Formula & Symmetry & System & Theory & Remark & Result & experiment \\
\hline
Ta₂MoPt & #123 & - & r²SCAN & - & DOS within ~0.4 eV of EF 0.753 states/eV per atom & - \\
Mg9Si5 & P63/m & - & r²SCAN & - & a 7.142 Å; c 12.29 Å & a = 7.15, c = 12.15 Å (β′) \\
Cs₂CdNiF₆ & #225 & Ga-for-Cd substitution, 1 in 4 & HLE16 & not the ground state & net spin magnetisation per cell 7 Bohr magnetons; highest spin moment of any atom 1.622 Bohr magnetons & - \\
Sc₂PBi & #160 & neutral Bi self-interstitial, 28-atom cell & DFT-LDA & - & DOS within ~0.4 eV of EF 0.511 states/eV per atom & - \\
Ti₃InN & #166 & Ag-for-Ti substitution, 1 in 21 & DFT-LDA & doubtful: it includes the strain energy of another functional's geometry & energy of substitution 2.39 eV & - \\
PbSn₂S₂Se & #36 & (1 1 0) surface, 17.0 Å film & rev-vdW-DF2 & doubtful: it includes the strain energy of another functional's geometry & surface formation energy 0.22 J/m² & - \\
BaMgCuAs₂ & #119 & (1 0 0) surface, 4.2 Å film & r²SCAN & - & surface formation energy 0.66 J/m² & - \\
Nb₃Ge₂ & #127 & (1 0 0) surface, 3.4 Å film & r²SCAN+D3(BJ) & - & DOS within ~0.2 eV of EF 0.941 states/eV per atom & - \\